Compound & Method & Result \\
\hline
S_Si point defect with 6 Ti, 1 Ge and 3 Si neighbours in amorphous Ti$_{0.62}$(Si,Ge)0.38 at its contact with the Si$_{0.5}$Ge$_{0.5}$ substrate (site 5 of sample 4) & PET-MAD (a learned potential, unrelaxed) & dopant segregation energy referenced to the bulk -0.869 eV \\
Σ27(115) rhodium grain boundary with fluorine replacing the host atoms at both the spacious site and the crowded site & PET-MAD (a learned potential) & segregation energy normalized by the number of defects -1.27 eV; grain-boundary energy γ$_{GB}$ -0.911 J m⁻²; excess volume 1.70 angstrom \\
Σ9(221) GB in copper with interstitial C at site 1 in a 2-fold supercell & PET-MAD (a learned potential) & segregation energy normalized by the number of defects -0.759 eV; excess volume 0.356 angstrom \\
In for Si in plane 3 (site 2, with 4 Si as neighbours) at a contact of amorphous Ti0.50Si0.50 on Si, sample 26 & a tunnelling model on r2SCAN (VASP, relaxed) & log10(contact resistivity in ohm-cm²) -8.93 \\
O$_2$ on pristine Au(111) & PET-MAD (a learned potential) & O$_2$ dissociation barrier 0.061 eV; O$_2$ adsorption energy (dissociative) -1.38 eV \\
P for Si in plane 3 (site 2, with 2 Ge and 2 Si as neighbours) at a contact of amorphous Ti0.62(Si,Ge)0.38 on Si0.5Ge0.5, sample 1 & r2SCAN (VASP, unrelaxed) & dopant segregation energy referenced to the bulk -0.714 eV; electron SBH shift -0.517 eV \\
Mo Σ9(221) GB + V_Mo (loose site) & r2SCAN & segregation energy normalized by the number of defects -0.546 eV; grain-boundary energy γ$_{GB}$ 3.61 J m⁻²; excess volume 0.847 angstrom \\
O on Pd(111) under +1% strain & r2SCAN (our DFT code) & ΔE$_{ads}$(O, θ = 1/4 ML) -1.54 eV; work function at 1/4 ML relative to the clean surface 0.55 eV \\
C for Ge in plane 2 (site 5, with 3 Ge and 1 Si as neighbours) at a contact of amorphous Ti0.50(Si,Ge)0.50 on Si0.5Ge0.5, wide sample 9 & a tunnelling model on r2SCAN (our DFT code, unrelaxed) & log10(contact resistivity in ohm-cm²) -8.78 \\
Si(001)/SiO$_2$ interface (model A, ε = -5.0%) with Si hopping via O-Si⁴⁺-O around site 18 (θ(Si-O-Si) = 144°, 154°) & PET-MAD (a learned potential) & defect formation energy E$_{form}$, taking the atom in crystalline silicon as the reference 3.73 eV; energy difference for the hop (final minus initial) 0.664 eV \\
(10$\bar{1}$4) grain boundary in Ru (structure 2) with a vacancy at the tight site & LDA (SIESTA, on a learned potential's structure, single-ζ) & resistance-area product 0.5952 fΩ m² \\
O on Sc(0001) under +0.7% strain & the mean of r2SCAN and BEEF-vdW & ΔE$_{ads}$(O, θ = 1/4 ML) -6.53 eV; adsorption energy of oxygen on increasing the coverage from 1/4 to 1/2 ML -6.48 eV; adsorption energy of oxygen on increasing the coverage from 1/2 to 1 ML -6.43 eV; work function at 1/4 ML relative to the clean surface 0.05 eV; wavenumber of the perpendicular mode of adsorbed O at 1/4 ML 282 cm⁻¹; energy to exchange the top two layers with adsorbed oxygen 0.00 eV per atom \\
As for Si in plane 2 (site 1, with 1 Ti and 4 Si as neighbours) at a contact of amorphous Ti0.50Si0.50 on Si, sample 11 & r2SCAN (VASP, relaxed) & dopant segregation energy referenced to the bulk -0.449 eV; electron SBH shift -0.119 eV; dopant-induced volume change 4.04 Å^3 \\
oxygen on a monolayer of Os on Ru on Au(111) & PET-MAD (a learned potential) & ΔE$_{ads}$(O, θ = 1/4 ML) -4.21 eV; adsorption energy of oxygen on increasing the coverage from 1/4 to 1/2 ML -3.60 eV; adsorption energy of oxygen on increasing the coverage from 1/2 to 1 ML -2.89 eV; wavenumber of the perpendicular mode of adsorbed O at 1/4 ML 456 cm⁻¹ \\
Cs hop via Si³⁺-O-Si⁴⁺ at the Si(111)–SiO$_2$ interface (model A, crossing site 22, ∠Si-O-Si = 141°, ε = -2.4%, q = +1) & PET-MAD (a learned potential) & ΔE$_f$ referenced to the atom in the Si crystal and the host at the same charge q -5.87 eV; migration energy 0.663 eV \\
rough Si(001)/SiO$_2$ interface at a strain of +0.4% with one B atom hopping along Si(3+)-O-Ge (substitutional Ge at the Si(4+) position, across #28, 163° Si-O-Si angle) & HSE06 (VASP, on relaxed structures) & energy difference for the hop (final minus initial) -0.609 eV; migration energy 0.645 eV \\
Ga for Si in plane 1 (site 1, with 2 Ge and 2 Si as neighbours) at a contact of amorphous Ti0.50(Si,Ge)0.50 on Si0.5Ge0.5, sample 13 & r2SCAN (VASP, relaxed) & dopant segregation energy referenced to the bulk -0.273 eV; electron SBH shift 0.0924 eV; dopant-induced volume change 2.37 Å^3 \\
(10$\bar{1}$2) grain boundary in Ru with S substituted at the small-volume site & LDA (SIESTA, unrelaxed, minimal basis) & resistance-area product 0.5217 fΩ m² \\
B hopping along Si⁰-Si³⁺-S(for O) at a Si(110)/SiO2 interface, model A (entry 34: Si-Si 2.42 Å, Si-O-Si 143°) at -1.2% strain with charge +1 & PET-MAD (a learned potential) & energy difference for the hop (final minus initial) 0.603 eV; migration energy 2.41 eV \\
H$_3$Sn–PH$_2$ bond insertion by AlF & OrbMol (a learned potential, on PBE0 structures) & E$_{bind}$ of the complex 14.34 kJ/mol; insertion barrier height 122.91 kJ/mol; ΔE$_r$ -27.63 kJ/mol \\
As hopping along O-Si⁴⁺-O at a Si(111)/SiO2 interface, model A (around 1: Si-O-Si 117° and 117°) & PET-MAD (a learned potential) & defect formation energy E$_{form}$, taking the atom in crystalline silicon as the reference 3.95 eV; energy difference for the hop (final minus initial) -0.120 eV \\
As dopant occupying Si site 1 in layer 4 of an amorphous Ti$_{0.50}$(Si,Ge)0.50 contact to Si$_{0.5}$Ge$_{0.5}$ (1 Ge and 3 Si nearest neighbors, sample 2) & HSE06 + spin-orbit coupling & dopant segregation energy referenced to the bulk -0.401 eV; electron SBH shift -0.517 eV \\
Σ9(221) grain boundary in Cu with C in hole 1 and C in hole 3 and O for its roomy atom, in a 2-fold cell & r2SCAN (our DFT code, relaxing) & segregation energy normalized by the number of defects -0.815 eV; grain-boundary energy γ$_{GB}$ -0.163 J m⁻²; excess volume 0.762 angstrom; resistance-area product 0.7875 fΩ m² \\
Si-site In at the junction of amorphous Zr$_{0.50}$Si$_{0.50}$ with Si (sample no. 3, layer 2, site no. 4, local environment: 1 Zr, 4 Si) & a tunnelling model on r2SCAN (VASP, relaxed, spin orbit: False) & log10(contact resistivity in ohm-cm²) -8.95 \\
carbon diffusing via Si⁰–Si³⁺–O at the SiO$_2$/Si(110) interface strained by -6.0% (model A, entry 8: d(Si–Si) = 2.34 Å, ∠Si–O–Si = 134°) & HSE06 & defect formation energy E$_{form}$, taking the atom in crystalline silicon as the reference 0.361 eV; energy difference for the hop (final minus initial) 3.87 eV \\
silicon contacted by amorphous Ti$_{0.50}$Si$_{0.50}$ (sample 14) with Sb in place of Si at site 4 of plane 3 (4 neighboring Si atoms) & a tunnelling model on HSE06 (our DFT code, unrelaxed) & log10(contact resistivity in ohm-cm²) -9.44 \\
Si-site C at the junction of amorphous Ti$_{0.62}$Si$_{0.38}$ with Si (sample no. 1, layer 2, site no. 3, local environment: 1 Ti, 4 Si) & r2SCAN (VASP, relaxed) & dopant segregation energy referenced to the bulk 0.329 eV; electron SBH shift 0.119 eV; dopant-induced volume change -12.0 Å^3 \\
Pb diffusion hop via O-Ge-O, with Ge occupying the Si⁴⁺ site, at a +0.7%-strained SiO$_2$/Si(001) interface (model A, around site 8, ∠Si-O-Si = 134° and 125°) & PET-MAD (a learned potential) & defect formation energy E$_{form}$, taking the atom in crystalline silicon as the reference 1.02 eV; energy difference for the hop (final minus initial) -0.759 eV \\
Cu Σ9(114) grain boundary (structure 2) & PET-MAD (a learned potential, grain ang: 20, relaxed ang: 15) & excess volume 0.255 angstrom \\
In for Si in the film (site 1, with 1 Ge and 3 Si as neighbours) at a contact of amorphous Ti0.50(Si,Ge)0.50 on Si0.5Ge0.5, sample 7 & PET-MAD (a learned potential, unrelaxed) & dopant segregation energy referenced to the bulk 0.204 eV \\
silicon contacted by amorphous Ti$_{0.50}$Si$_{0.50}$ (sample 5) with B in place of Si at site 1 of plane 5 (4 neighboring Si atoms) & HSE06 + spin-orbit coupling & dopant segregation energy referenced to the bulk -0.826 eV; electron SBH shift 0.978 eV \\
Si-site P at the junction of amorphous Ti$_{0.50}$Si$_{0.50}$ with Si (sample no. 14, layer 2, site no. 2, local environment: 2 Ti, 3 Si) & HSE06 + spin-orbit coupling & dopant segregation energy referenced to the bulk -0.665 eV; electron SBH shift -0.101 eV \\